At the r2SCAN with semicore states level, a Ga atom (bonded to 4 O at 1.82 to 1.85 Å) in amorphous form of InGaZnO₄ (quenched sample no. 2, free of defects) (remark: such values missed their lab check; a learned potential made the glass; the sign means little, as η is near 1) shows a ⁷¹Ga quadrupolar coupling constant C_Q of 12.1 MHz.
At the r2SCAN level, chromium at the aluminum position (Cr_Al) in alpha-aluminum(III) oxide in R3̄c (total spin moment of 3 μB in the 0 charge state and 4 μB in the -1 charge state) (remark: such barriers missed their lab check, and real ones can be far lower) shows a Marcus barrier for electron capture in charge state 0 of 0.00 eV.
At the dielectric-dependent range-separated hybrid r2SCAN level, V_Te point defect in a suspended GaTe monolayer (remark: such values missed their lab check) shows a (0/−1) level relative to the valence band maximum of 2.00 eV, a (0/−1) level's depth below the conduction band minimum of 0.83 eV, a (0/-1) charge transition level relative to the vacuum level of -4.09 eV, a (−1/−2) level relative to the valence band maximum of 2.47 eV, a (−1/−2) level's depth below the conduction band minimum of 0.37 eV and a (-1/-2) charge transition level relative to the vacuum level of -3.62 eV.
According to r2SCAN+rVV10, a Si atom (in C5H16NSi, which has no bond to the surface; bonded to 3 C and N) of reacted SiMe3(NMe2) (turned into C5H16NSi (with H from the slab, with no bond to the surface)) on hydroxylated anatase TiO₂ (001) facet with 4.7 singly coordinated OH groups per nm² (θ = 0.78 nm⁻²) (remark: the real surface's full reconstruction is left out; other products may be lower) has a minimum bond distance r_min(Si–C) of 1.85 Å, a distance from Si to its farthest bonded C neighbor of 1.86 Å, a length of the Si–N bond of 1.85 Å and a height along the surface normal, measured from the adsorbate-free slab's topmost heavy atom of 3.0 Å.